Calculated properties

Task: estimate the r2SCAN + T-matrix and Boltzmann transport result for carbon-site manganese in 4H-SiC in P6₃mc (4H structure, Mn relaxed from the quasi-cubic C site to an interstitial-like position next to the vacancy, defect charge +2, 3 unpaired spins, no electron-phonon scattering, defect density 1e20 cm^-3, orientationally averaged) (remark: this method missed its lab check on dopants that give free carriers; the defect's scattering is probably a little low; leaves out scattering by the defect's spin or reorientation).
Answer: κ_lat at 300 K with boundary scattering (L = 20 nm) 21.3 W/m·K, κ_lat at 300 K with boundary scattering (L = 100 nm) 39.1 W/m·K and κ_lat at 300 K with boundary scattering (L = 1000 nm) 62.5 W/m·K

Task: estimate the PBEsol (partly with r2SCAN force constants) + T-matrix and Boltzmann transport result for phosphorus-site germanium in zincblende BP in F4̄3m (1×10²⁰ cm⁻³ of defects in the -1 charge state, neglecting phonon-carrier scattering) (remark: the same calculation in r2SCAN missed its lab check on dopants that give free carriers).
Answer: κ_lat at 300 K with the defects modeled as pure mass disorder 214 W/m·K and lattice thermal conductivity κL at 300 K including only the force-constant perturbation of the defect 428 W/m·K

Task: estimate the HSE06 (partly with r2SCAN force constants) + T-matrix and Boltzmann transport result for gallium-site iron in monoclinic Ga₂O₃ (octahedral Ga site, neutral, 5 unpaired electrons, averaged over directions) (remark: the same calculation in r2SCAN missed its lab check; leaves out scattering by the defect's spin or reorientation; the change in the bonds probably reaches beyond the atoms calculated).
Answer: lattice heat conductivity for 1 × 10¹⁷ defects per cubic centimetre at 300 K 16.2 W/m·K, phonon heat conductivity for 1 × 10¹⁸ defects per cubic centimetre at 300 K 16.2 W/m·K, lattice thermal conductivity κl (300 K, 1e19 defects/cm³) 16.2 W/m·K, 300 K lattice thermal conductivity at a defect density of 1E20 cm-3 16.2 W/m·K and phonon heat conductivity for 1 × 10²¹ defects per cubic centimeter at 300 K 15.4 W/m·K

Q: What does HSE06 (partly with r2SCAN force constants) + T-matrix and Boltzmann transport give for aluminum-site carbon in 2H-AlN (q = -1, C relaxed off-site, no electron–phonon scattering, defect density 1e20 cm⁻³, isotropic average) (remark: the same calculation in r2SCAN missed its lab check on dopants that give free carriers; the defect's scattering is probably a little low)?
A: The κ_lat at 300 K with boundary scattering (L = 20 nm) is 27.2 W/m·K, the κ_lat at 300 K with boundary scattering (L = 100 nm) is 56.0 W/m·K and the κ_lat at 300 K with boundary scattering (L = 1000 nm) is 104 W/m·K.

Task: estimate the HSE06 (partly with r2SCAN force constants) + T-matrix and Boltzmann transport result for N on As's site in cubic BAs in F-43m (charge -1, 1 unpaired electron, N relaxed off the site, no free-carrier scattering, 1e20 defects/cm³) (remark: the same calculation in r2SCAN missed its lab check on dopants that give free carriers; leaves out scattering by the defect's spin or reorientation; from a small supercell, whose images affect the defect strongly).
Answer: κ_lat at 300 K with the defects modeled as pure mass disorder 244 W/m·K and lattice thermal conductivity κL at 300 K including only the force-constant perturbation of the defect 150 W/m·K

Task: estimate the r2SCAN + T-matrix and Boltzmann transport result for Ga on Si's site in diamond cubic Si in Fd-3m (charge -1, no free-carrier scattering, 1e20 defects/cm³) (remark: this method missed its lab check on dopants that give free carriers).
Answer: κ_lat at 300 K with the defects modeled as pure mass disorder 107 W/m·K and lattice thermal conductivity κL at 300 K including only the force-constant perturbation of the defect 146 W/m·K

Task: estimate the r2SCAN + T-matrix and Boltzmann transport result for an iron interstitial defect in diamond (C) (neutral defect with 2 unpaired electrons, concentration 1 × 10²⁰ cm⁻³) (remark: this method missed its lab check; leaves out scattering by the defect's spin or reorientation).
Answer: κ_lat at 300 K with boundary scattering (L = 20 nm) 53.6 W/m·K, κ_lat at 300 K with boundary scattering (L = 100 nm) 116 W/m·K and κ_lat at 300 K with boundary scattering (L = 1000 nm) 187 W/m·K

Task: estimate the HSE06 (partly with r2SCAN force constants) + T-matrix and Boltzmann transport result for gallium-site carbon in zincblende GaSb (1×10²⁰ cm⁻³ of defects in the +1 charge state, neglecting phonon-carrier scattering) (remark: the same calculation in r2SCAN missed its lab check on dopants that give free carriers).
Answer: κ_lat at 300 K with the defects modeled as pure mass disorder 35.2 W/m·K

Task: estimate the r2SCAN + T-matrix and Boltzmann transport result for Ti on Al's site in zinc-blende AlAs in F-43m (charge +1, no free-carrier scattering, 1e20 defects/cm³) (remark: this method missed its lab check on dopants that give free carriers; the defect's scattering is probably a little low).
Answer: lattice thermal conductivity κL at 300 K including only the force-constant perturbation of the defect 48.4 W/m·K

Task: estimate the HSE06 (partly with r2SCAN force constants) + T-matrix and Boltzmann transport result for aluminum-site sodium in corundum (Al₂O₃) (-2 charge state, 1 × 10²⁰ defects per cm³, excluding scattering by free carriers, isotropic average) (remark: the same calculation in r2SCAN missed its lab check on dopants that give free carriers; the defect's scattering is probably a little low).
Answer: κ_lat at 300 K with boundary scattering (L = 20 nm) 11.2 W/m·K, κ_lat at 300 K with boundary scattering (L = 100 nm) 18.3 W/m·K and κ_lat at 300 K with boundary scattering (L = 1000 nm) 27.0 W/m·K

Q: What does r2SCAN + T-matrix and Boltzmann transport give for zinc-site germanium in zincite (ZnO) (+2 charge state, 1 × 10²⁰ defects per cm³, excluding scattering by free carriers, isotropic average) (remark: this method missed its lab check on dopants that give free carriers; the defect's scattering is probably a little low)?
A: The κ_lat at 300 K with boundary scattering (L = 20 nm) is 9.39 W/m·K, the κ_lat at 300 K with boundary scattering (L = 100 nm) is 17.4 W/m·K and the κ_lat at 300 K with boundary scattering (L = 1000 nm) is 27.8 W/m·K.

Q: What does PBEsol (partly with r2SCAN force constants) + T-matrix and Boltzmann transport give for antimony-site silicon in AlSb in F4̄3m (1×10²⁰ cm⁻³ of defects in the -1 charge state, neglecting phonon-carrier scattering) (remark: the same calculation in r2SCAN missed its lab check on dopants that give free carriers; the defect's scattering is probably a little low)?
A: The κ_lat at 300 K with boundary scattering (L = 20 nm) is 4.03 W/m·K, the κ_lat at 300 K with boundary scattering (L = 100 nm) is 8.29 W/m·K and the κ_lat at 300 K with boundary scattering (L = 1000 nm) is 16.2 W/m·K.

Q: What does PBEsol (partly with r2SCAN force constants) + T-matrix and Boltzmann transport give for oxygen-site sulfur in ZnInGaO₄ in R3m (ordered structure, O site coordinated by 1 Ga and 3 Zn, neutral charge state, directionally averaged) (remark: the same calculation in r2SCAN missed its lab check; the real, disordered material conducts heat much less well)?
A: The lattice heat conductivity for 1 × 10¹⁷ defects per cubic centimetre at 300 K is 23.2 W/m·K, the phonon heat conductivity for 1 × 10¹⁸ defects per cubic centimetre at 300 K is 23.2 W/m·K, the lattice thermal conductivity κl (300 K, 1e19 defects/cm³) is 22.8 W/m·K, the 300 K lattice thermal conductivity at a defect density of 1E20 cm-3 is 20.3 W/m·K and the phonon heat conductivity for 1 × 10²¹ defects per cubic centimeter at 300 K is 14.4 W/m·K.

Task: estimate the HSE06 (partly with r2SCAN force constants) + T-matrix and Boltzmann transport result for oxygen-site hydrogen in bixbyite In₂O₃ in Ia3̄ (1×10²⁰ cm⁻³ of defects in the +1 charge state, neglecting phonon-carrier scattering) (remark: the same calculation in r2SCAN missed its lab check on dopants that give free carriers; the defect's scattering is probably a little low; rough, as an atom is too loosely held to be harmonic).
Answer: lattice thermal conductivity κL at 300 K including only the force-constant perturbation of the defect 9.59 W/m·K

Task: estimate the PBEsol (partly with r2SCAN force constants) + T-matrix and Boltzmann transport result for silicon-site bismuth in zincblende GeSi (ordered structure, +1 charge state, defect concentration 1×10²⁰ cm⁻³, electron-phonon scattering neglected) (remark: the same calculation in r2SCAN missed its lab check on dopants that give free carriers; from a small supercell, whose images affect the defect strongly; the real, disordered material conducts heat much less well).
Answer: κ_lat at 300 K with the defects modeled as pure mass disorder 38.3 W/m·K and lattice thermal conductivity κL at 300 K including only the force-constant perturbation of the defect 74.3 W/m·K

Q: What does r2SCAN + T-matrix and Boltzmann transport give for Fe on Si's site in beta-Si3N4 in P63/m (charge -1, 5 unpaired electrons, no free-carrier scattering, 1e20 defects/cm³, averaged over directions) (remark: this method missed its lab check on dopants that give free carriers; the defect's scattering is probably a little low; leaves out scattering by the defect's spin or reorientation; this method makes the pure crystal's conductivity far too high)?
A: The κ_lat at 300 K with boundary scattering (L = 20 nm) is 17.5 W/m·K, the κ_lat at 300 K with boundary scattering (L = 100 nm) is 33.1 W/m·K and the κ_lat at 300 K with boundary scattering (L = 1000 nm) is 58.7 W/m·K.

Q: What does PBEsol (partly with r2SCAN force constants) + T-matrix and Boltzmann transport give for Al on Hf's site in monoclinic HfO2 in P21/c (charge -1, no free-carrier scattering, 1e20 defects/cm³, averaged over directions) (remark: the same calculation in r2SCAN missed its lab check on dopants that give free carriers; the defect's scattering is probably a little low; the host's anharmonic force constants fit less well than usual)?
A: The κ_lat at 300 K with boundary scattering (L = 20 nm) is 4.74 W/m·K, the κ_lat at 300 K with boundary scattering (L = 100 nm) is 7.19 W/m·K and the κ_lat at 300 K with boundary scattering (L = 1000 nm) is 9.96 W/m·K.

Task: estimate the r2SCAN + T-matrix and Boltzmann transport result for Ge on As's site in zinc-blende GaAs in F-43m (charge -1, no free-carrier scattering, 1e20 defects/cm³) (remark: this method missed its lab check on dopants that give free carriers; the defect's scattering is probably a little low; the change in the bonds probably reaches beyond the atoms calculated).
Answer: lattice thermal conductivity κL at 300 K including only the force-constant perturbation of the defect 39.6 W/m·K

Task: estimate the HSE06 (partly with r2SCAN force constants) + T-matrix and Boltzmann transport result for a substitutional tungsten atom in diamond-cubic Ge (neutral defect with 2 unpaired electrons, concentration 1 × 10²⁰ cm⁻³) (remark: the same calculation in r2SCAN missed its lab check; leaves out scattering by the defect's spin or reorientation; from a small supercell, whose images affect the defect strongly).
Answer: κ_lat at 300 K with the defects modeled as pure mass disorder 45.0 W/m·K and lattice thermal conductivity κL at 300 K including only the force-constant perturbation of the defect 46.1 W/m·K

Task: estimate the HSE06 (partly with r2SCAN force constants) + T-matrix and Boltzmann transport result for tin-site phosphorus in rutile SnO₂ in P4₂/mnm (+1 charge state, 1 × 10²⁰ defects per cm³, excluding scattering by free carriers, isotropic average) (remark: the same calculation in r2SCAN missed its lab check on dopants that give free carriers).
Answer: κ_lat at 300 K with the defects modeled as pure mass disorder 41.6 W/m·K

Task: estimate the PBEsol (partly with r2SCAN force constants) + T-matrix and Boltzmann transport result for Mo on Ga's site in wurtzite GaN in P63mc (charge +1, 2 unpaired electrons, no free-carrier scattering, 1e20 defects/cm³, averaged over directions) (remark: the same calculation in r2SCAN missed its lab check on dopants that give free carriers; the defect's scattering is probably a little low; leaves out scattering by the defect's spin or reorientation; from a small supercell, whose images affect the defect strongly).
Answer: κ_lat at 300 K with boundary scattering (L = 20 nm) 16.8 W/m·K, κ_lat at 300 K with boundary scattering (L = 100 nm) 38.3 W/m·K and κ_lat at 300 K with boundary scattering (L = 1000 nm) 74.9 W/m·K

Task: estimate the HSE06 (partly with r2SCAN force constants) + T-matrix and Boltzmann transport result for indium-site lead in cubic InP in F4̄3m (1×10²⁰ cm⁻³ of defects in the +1 charge state, neglecting phonon-carrier scattering) (remark: the same calculation in r2SCAN missed its lab check on dopants that give free carriers; the defect's scattering is probably a little low).
Answer: lattice thermal conductivity κL at 300 K including only the force-constant perturbation of the defect 62.2 W/m·K

Task: estimate the PBEsol (partly with r2SCAN force constants) + T-matrix and Boltzmann transport result for Cu on B's site in BN in F-43m (charge -2, no free-carrier scattering) (remark: the same calculation in r2SCAN missed its lab check on dopants that give free carriers; the defect's scattering is probably a little low; from a small supercell, whose images affect the defect strongly).
Answer: lattice heat conductivity for 1 × 10¹⁷ defects per cubic centimetre at 300 K 864 W/m·K, phonon heat conductivity for 1 × 10¹⁸ defects per cubic centimetre at 300 K 833 W/m·K, lattice thermal conductivity κl (300 K, 1e19 defects/cm³) 690 W/m·K, 300 K lattice thermal conductivity at a defect density of 1E20 cm-3 342 W/m·K and phonon heat conductivity for 1 × 10²¹ defects per cubic centimeter at 300 K 103 W/m·K

Q: What does HSE06 (partly with r2SCAN force constants) + T-matrix and Boltzmann transport give for phosphorus-site hydrogen in 3C-GaP (defect charge +2, H in a relaxed off-site position, scattering by free carriers excluded, 1e20 defects per cm³) (remark: the same calculation in r2SCAN missed its lab check on dopants that give free carriers; rough, as an atom is too loosely held to be harmonic)?
A: The κ_lat at 300 K with the defects modeled as pure mass disorder is 98.9 W/m·K.